{"formula": "HfWCGe", "sg": "R3m", "case": "N_C, 1 in 7", "xc": "PBEsol", "D(E) averaged from about 0.4 eV below to about 0.4 eV above E_F [states/eV per atom]": 0.425}